Simulation summary

* SiH₂N(C(CH₃)(NCH₃))(CH₃)(ads) → SiHN(C(CH₃)(NCH₃))(CH₃)(ads) + H(ads) on NiSi(010) with Ni/Si termination (axes b < a < c): r2SCAN+rVV10//rev-vdW-DF2 (remark: not checked against measurements) reaction energy (each species adsorbed separately) -0.36 eV
* SiCl₂OC(CH₃)(CHC(CH₃)(O))(a) → SiClOC(CH₃)(CHC(CH₃)(O))(a) + Cl(a) on CoSi₂ (110) with Co/Si termination: RPBE//rev-vdW-DF2 (remark: not checked against measurements) reaction energy (each species adsorbed separately) -0.11 eV
* reaction Ni(tmeda)Cl2* → Ni(tmeda)Cl* + Cl* on Al-terminated NiAl(100), tmeda: tetramethylethylenediamine: RPBE//rev-vdW-DF2 (remark: this method puts whole depositions too far uphill; may be bound too weakly, as this method favours another spin) reaction energy (each species adsorbed separately) -0.42 eV
* reaction Zr(cyclo[CCHCHCHCH])(CH3)2(Cp)* → Zr(CH3)2(Cp)* + cyclo[CCHCHCHCH]* on Al-terminated D023-ZrAl3(110): rev-vdW-DF2 (remark: this method puts whole depositions too far uphill) reaction energy (each species adsorbed separately) -0.15 eV
* reaction CH₃CCH* + O* → CH₂CCH* + OH* on the Ir(100) surface: optB88-vdW//rev-vdW-DF2 (remark: not checked against measurements) reaction energy (each species adsorbed separately) -0.13 eV
* reaction Ti(cyclo[CCHCHCHCH])(CH3)2(Cp)* → Ti(CH3)2(Cp)* + cyclo[CCHCHCHCH]* on Si/Ti-terminated C54-TiSi2(131) (axes a < b < c): rev-vdW-DF2 (remark: this method puts whole depositions too far uphill; an adsorbate's ring lies on the surface, and has nearly left its metal) reaction energy (each species adsorbed separately) -2.05 eV
* Ge(111) with a single hydrogen atom chemisorbed on each first-layer germanium atom, etch step (*Ge)SiHF2 → *GeH + SiF2(g) (SiF2 leaving), 1.25 nm² surface cell: RPBE//r2SCAN+rVV10 (remark: r2SCAN+rVV10 missed its lab check on desorption) reaction energy (to the separated products) 1.30 eV
* surface reaction Si₃H₈* → SiH₃SiH₂* + SiH₃* over Si-terminated tetragonal WSi₂(112) pre-covered by 4.8 adsorbed CH₃ per square nanometre, surface cell area 1.24 nm²: rev-vdW-DF2 (remark: not checked against measurements; the layer rearranges into a higher form than its reference, and a lower one may exist) reaction energy (each species adsorbed separately) 0.46 eV
* decomposition of surface-bound CH₃CH₂OH to surface-bound CH₂CH₂OH and H on Ru(0001) with 2.9 coadsorbed PF₃ per nm², surface cell area 1.02 nm²: optB88-vdW//rev-vdW-DF2 (remark: not checked against measurements) reaction energy (each species adsorbed separately) -0.02 eV
* Si(110) with a single hydrogen atom chemisorbed on each first-layer silicon atom, etch step (*Si)(*SiH)Si(OH)2 + H2O2(g) → (*Si)Si(OH)3 + *SiH(OH) (H2O2 breaking the Si-Si chain bond; once the site has reacted with 1 H2O), 1.25 nm² surface cell: HSE06-D3(BJ)//r2SCAN+rVV10 (remark: not checked against measurements) reaction energy (from the separated reactants to the product) -4.49 eV, reaction energy (from the separated reactants to the product, at the best site found) -4.66 eV
* glassy MgSiO₃, reaction Si-O + H2 → Si-H + H-O of one molecule with one Si-O bond, attack at Si with 4 O nearest neighbors, breaking a typical 1.63 Å bond to O, which has 1 Si and 2 Mg neighbors and bond angles of 117° and 125° with that bond: PBE0-D3(BJ) on r2SCAN+rVV10 geometries (remark: the same calculation in r2SCAN+rVV10 missed its lab check on reaction energies; a learned potential made the glass; other bonds change too; the search is unsure in glasses with a metal) reaction energy (from the free gas and the empty glass, negative if favourable) 1.72 eV
* the reaction Al(CH3CH(CH2)CH3)(Me-amd)* → Al(CH3CH(CH2)CH3)* + Me-amd* on Al/Cu-terminated θ-CuAl2(101), Me-amd: N,N'-dimethylacetamidinate: rev-vdW-DF2 (remark: this method puts whole depositions too far uphill) reaction energy (each species adsorbed separately) 0.27 eV
* amorphous porous organosilicate (SiCOH) with a 2:3 molar ratio of methyl groups to silicon (Si₂₇C₁₈O₄₅H₅₄ structural model), reaction Si-CH3 + CH3OH → Si-OCH3 + CH4 of one molecule with one Si-CH3 bond, at a typical Si–C linkage of 1.83 Å, target Si bonded to 3 O and 1 C, leaving C to 3 H and 1 Si, with Si–C–X angles of 110°, 110° and 112°: PBE0-D3(BJ) on r2SCAN+rVV10 geometries (remark: the same calculation in r2SCAN+rVV10 missed its lab check on reaction energies; the glass is a bond-switching model) reaction energy (from the free gas and the empty glass, with the by-product removed to the gas, negative if favourable) -1.11 eV
* the reaction HI* → H* + I* on Rh(111) precovered with 2.5 Me-amd per nm², 1.57 nm² cell, Me-amd: N,N'-dimethylacetamidinate: RPBE//rev-vdW-DF2 (remark: not checked against measurements) reaction energy (each species adsorbed separately) -2.02 eV
* (10-10) surface of AlN with one NH₂ group on each outermost aluminum atom and one hydrogen atom on each outermost nitrogen atom, reaction NH2* + H2O2 → OOH* + NH3 (surface group's replacement), 0.93 nm² supercell: rev-vdW-DF2//r2SCAN+rVV10 (remark: not checked against measurements; other bonds change too) reaction energy (from the separated reactants to the separated products) -0.78 eV, reaction energy (from the separated reactants to the adsorbed products, before desorption) -0.05 eV
* ZnF2(110) with one added ZnF2 unit, ligand transfer F* + SiHCl(CH3)2 → Cl* + SiHF(CH3)2, which hands Cl to the added Zn atom (originally bonded to 5 F), 1.65 nm² cell: r2SCAN+rVV10 (remark: not checked against measurements; the product has a lower form) reaction energy (from the most strongly bound state found to the separated products) 1.35 eV